{"compound": "ζ-Fe2N-type CW2", "method": "GGA-PBE", "DOS within ~0.4 eV of EF [states/eV per atom]": 0.486}